We ran r2SCAN+rVV10 on the reaction MoO2Cl2 → MoO2Cl* + Cl* at a full inhibitor layer of methanethiol (bound by MeSH → CH3S* + ½ H2; 7.8 per nm²), less one molecule per cell, on bare Mo(110) (1.54 nm² cell) and found that its Bader charge on the reacting Cl atom in the transition state is -0.69 e.